Crystal  Symmetry  Case  Method  Remark  Result
CH₃CHI on Ru(0001) precovered with C6H10 (2,3-dimethylbutadiene) at 1.3 per nm²  -  1.59 nm² cell, dmbd: 2,3-dimethylbutadiene  rev-vdW-DF2  -  net adsorbate charge (Bader partitioning of the electron density) -0.07 e; adsorption-induced work function shift Δφ -0.01 eV; highest harmonic vibrational frequency of the adsorbate 3025 1/cm
wurtzite AlN with Sr on 12.5% of the cation sites and Hf on 12.5% of the cation sites  -  stress-free, one quasi-random Al36Sr6Hf6N48 cell  DFT-r2SCAN  the same calculation in r2SCAN+rVV10 missed its lab check  ion-clamped dielectric constant perpendicular to c 4.90; optical dielectric constant along the c-axis 5.06
intermediate of HF-mediated Sn-N bond scission in SnF₃-NHSn(OH)₃ (cluster model of the surface oxide on Sn nitride) in water  -  3 further explicit waters, etchant at 1 mol/L, a path on which the metal first binds the new group; at this point: with the bond whole and a new group other than water on the metal  ωB97M-V/SMD//B3LYP-D4  -  Sn–N(leaving group) Wiberg bond index 0.46; intrinsic atomic orbital partial charge on the central tin atom 2.08 e; IAO charge q(N) of the leaving atom -0.95 e; Sn-O Wiberg bond order (new bond) 0.51
the gas-phase dissociative ionization e⁻ + NiCl2(NCMe) → NiCl2 + MeCN⁺ + 2 e⁻  -  NCMe: acetonitrile  CCSD(T)//ωB97X-D3(BJ)  not checked against measurements  thermodynamic threshold energy at 0 K 13.12 eV
hexagonal WSe₂  P6₃/mmc, #194  2H polytype, pure shear stress on the (101̄0) plane in the [1̄21̄0] direction  HSE06 on r2SCAN+rVV10 geometries  on a coarse k-mesh that may miss the band edges  band-gap energy at the r2SCAN+rVV10 stress maximum 1.28 eV
amorphous Ga-Zn-O with Ga:Zn = 5:1  -  O atom (neighbours Ga at 1.89 Å (which has 4 O), Ga at 1.93 Å (4 O), Ga at 2.07 Å (4 O); 3.15 Å from the defect) at an O vacancy (charge +2; the missing O was bonded to 2 Ga and 2 Zn; nearest metals Ga at 2.2 Å, Ga at 2.4 Å, Zn at 2.5 Å, Zn at 2.8 Å and Ga at 3.4 Å)  LAK ΔSCF on r2SCAN geometries  not checked against measurements; a learned potential made the glass; without the cell's charged background, about 0.2 eV higher per unit of positive charge  O 1s core-level shift (CLS) from the mean O binding energy in the pristine film 0.91 eV
rupture of the Si–O linkage of Si(OSiH₃)(OH)₂-OH (a molecular model of SiO₂) in water on attack by HO₂⁻ (whose O–O linkage stays intact)  -  3 additional explicit water molecules, 1 M etchant, associative mechanism  ωB97M-V/C-PCM//B3LYP-D4  this method missed its lab check; the change with temperature is unreliable  log₁₀(k_TST/s⁻¹) per bond (80 °C, [etchant] = 1 M) 2.0
bare TiN(100)  -  P atom (in Cl2P; bonded to 2 Cl, and to Ti of the surface) of reacted PCl3 (split into Cl2P (on Ti) and Cl (on Ti)), coverage 0.86 per nm²  RPBE ΔSCF on r2SCAN+rVV10 geometries  its lab check passed, but had no case like this; other products may be lower  P 2p3/2 core-level binding energy (CLBE, Fermi-level reference, aligned to one measured peak) 130.17 eV
reaction MoCp(NO)* → Mo(NO)* + (Cp)* on Mo(111)  -  -  optB88-vdW//rev-vdW-DF2  this method puts whole depositions too far uphill  reaction energy E_rxn, non-interacting separate adsorbates -0.04 eV
monoclinic HfO₂  -  C_O–Sn_Hf, 4-fold Hf-coordinated O site, mean distance 2.20 Å, total magnetic moment 1 μB for q = -1 and 0 μB for q = -2  DFT-HSE06  one charge is never the lowest (negative U); such energies were too low in their lab check  vertical luminescence energy for conduction-band electron capture, initial defect charge -1 1.71 eV; vertical excitation energy from the defect level to the CBM, initial charge state -2 3.67 eV
Al(iPr-amd)Cl₂* dissociation on Al/Ni-terminated NiAl(110) (forming AlCl₂* + iPr-amd*)  -  iPr-amd: N,N'-diisopropylacetamidinate  harmonic transition-state theory on r2SCAN+rVV10//rev-vdW-DF2  the same calculation in rev-vdW-DF2 missed its lab check on barriers  log10 γ at 300 °C, γ = reaction probability per gas-surface collision -0.5
reaction Al(dmap)Cl2* → Al(dmap)Cl* + Cl* on Al-terminated Ni2Al3(10-11)  -  dmap: 1-dimethylamino-2-propoxide  optB88-vdW//rev-vdW-DF2  this method puts whole depositions too far uphill  reaction energy E_rxn, non-interacting separate adsorbates -0.40 eV
second saddle point along the reaction path for Ga–P bond rupture by H₃PO₄ in water-solvated Ga(OH)₂(H₂O)-PH₂ (cluster model for GaP)  -  3 further explicit waters, etchant at 1 mol/L, a path on which the metal first binds the new group; at this point: H transfer  ωB97M-V/SMD//B3LYP-D4  -  Ga–P(leaving group) Wiberg bond index 0.77; intrinsic atomic orbital partial charge on the central gallium atom 1.13 e; IAO charge q(P) of the leaving atom 0.03 e
amorphous In-Zn-O with In:Zn = 2:1  -  In atom (bonded to 5 O; 3.75 Å from the defect) at an O vacancy holding one H (charge +1; as H on metal; the missing O was bonded to 4 In and 1 Zn; nearest metals Zn at 2.1 Å, In at 2.3 Å, In at 2.3 Å, In at 2.5 Å and In at 2.7 Å)  HSE06 on r2SCAN geometries  such values missed their lab check, which had only other elements; a learned potential made the glass  quadrupole coupling constant C_Q of ¹¹⁵In -227 MHz
zinc blende InP  F4̄3m, #216  Ti_In defect, charge state +1  HSE06 (partly with r2SCAN force constants) + T-matrix  not checked against measurements; the defect's scattering is probably a little low; a charged defect's resonance can depend on the cell's size  f_res,min from the phonon scattering phase shifts, sharp or broad resonance 3.0 THz
W(110) with adsorbed CHCHCHCHCCH  -  -  rev-vdW-DF2  this method missed its lab check  E_form using CH₄ gas and H₂ gas as references 3.16 eV
(0001) surface of β-Si₃N₄ bearing 6.0 NH₂ and 6.0 NH per nm², with 4.0 NH₂ per nm² replaced by F  -  one impact of a neutral 50 eV Ar atom, normal incidence, aimed 0.1 Å from the highest Si atom, on a line passing 0.54 Å from H 0.8 Å above the top and 0.95 Å from N at the top, slab at 0 K, depth measured below the host's highest atom, negative above it  r2SCAN molecular dynamics  one trajectory, not a mean  PE gain (t = 0.8 fs) -0.01 eV; PE gain (t = 5 fs) 0.05 eV; PE gain (t = 9.2 fs) 0.77 eV; PE gain (t = 13.4 fs) 4.56 eV; PE gain (t = 18 fs) 9.24 eV; PE gain (t = 23.3 fs) 10.38 eV
hexagonal La₂O₃(0001) hydroxylated to 10.0 OH groups/nm²  -  C atom (bonded to 3 H and C; one of 2 alike) of intact adsorbed acetylacetone (enol), surface coverage 0.83 nm⁻²  PBEsol ΔSCF on r2SCAN+rVV10 geometries  not checked against measurements; one of several forms of this termination; the surface is metastable, as it has a lower form; at best metastable, as a reacted form is lower; a bond of the surface opens; a little less sure, as it converged slowly  C 1s core-level shift relative to C bonded to 3 H and C in gas-phase Hacac, averaged over 2 such atoms -2.42 eV
wurtzite AlN  -  Cr_Al defect, charge +1, spin 1, about C3v symmetry, nucleus: Cr with 4 N at 1.86 to 1.89 Å, part of the defect and with the most spin  DFT-HSE06  transition-metal guests' couplings missed their lab check; the orbital term is left out, and may be large  ⁵³Cr A-tensor principal component of smallest magnitude 14.5 MHz; ⁵³Cr A-tensor principal component of second-largest magnitude 22.1 MHz; largest-magnitude principal value of the ⁵³Cr hyperfine tensor 22.1 MHz; core-electron part of the ⁵³Cr isotropic HFCC 55.4 MHz
H adatom on Si-terminated tetragonal WSi₂(112) at an initial F coverage of 12.1 nm⁻²  -  A = 1.24 nm²  rev-vdW-DF2  the surface itself rearranges; the layer has a lower arrangement that the search missed; the search may have missed a lower arrangement of the layer; may include a further rebuilding of the surface  minimum bond length from adsorbed-species hydrogen to surface silicon 1.55 Å
amorphous In-Ga-Zn-O (In:Ga:Zn = 1:4:1)  -  O atom (neighbours Ga at 1.85 Å (which has 4 O), Zn at 1.89 Å (4 O), In at 2.05 Å (5 O); 3.82 Å from the defect) at an O vacancy (charge +2; the missing O was bonded to 1 In and 2 Ga; nearest metals Ga at 1.7 Å, Ga at 2.1 Å, In at 2.8 Å, Zn at 3.0 Å and Ga at 3.4 Å), broadening width 1 eV, energies corrected to reproduce the experimental peak in ZnO  r2SCAN with half a core hole  such values missed their lab check; a learned potential made the glass  E_onset (O K-edge, σ = 0.25 Mb) 531.59 eV; E_centroid (O K-edge XAS, 528–548 eV) 539.28 eV; location of the 1st of 5 maxima in the O K-edge absorption cross-section 534.6 eV; O K-edge XAS peak position (peak 2 of 5) 537.6 eV; O K-edge XANES peak position (peak 3 of 5) 540.3 eV; O K-edge XANES peak energy (peak 4 of 5) 542.6 eV
gas-phase reaction CrO₂Cl₂ + H₂O₂ → CrO₂(OOH)Cl + HCl  -  -  ωB97X-D3(BJ)  -  interatomic distance R(Cr-O) of the newly created bond in the first product 1.77 Å; Mayer bond order (MBO) of the newly formed Cr–O bond in the first product 1.10; q_Hirshfeld(Cr) in product 1 0.73 e; H-Cl bond length in the second product (bond formed by the reaction) 1.28 Å; BO_Mayer(H–Cl) of the new bond in product 2 0.99
oxygen interstitial defect in amorphous In-Ga-Zn oxide of metal composition In:Ga:Zn = 1:3:2  -  at a site where it rests at charge 0 as a peroxide ion, with O bonded to Ga at 1.88 Å, Zn at 2.05 Å, and O bonded to Zn at 2.13 Å, In at 2.21 Å, Fermi level at the conduction band minimum, against ½O2  DFT-HSE06  a learned potential made the glass; not checked against measurements, and a related check on crystals missed; one site in one model; includes a lasting rearrangement of the glass  defect formation energy, q = 0 0.86 eV; defect formation energy, q = -2 -1.31 eV
3C-SiC  -  Al_Si–Hᵢ, 3C polytype, charge 0, Cs symmetry, local vibrational mode: the highest of 3, mainly a stretch of C-H  DFT-r2SCAN  -  proportion of the vibrational mode's kinetic energy localised on the hydrogen of the defect 0.93; squared amplitude of the normalized mass-weighted eigenvector on a C atom 1.10 Å from the defect H 0.07; angle of the mode eigenvector to a ⟨110⟩ axis at the defect's hydrogen atom 3 deg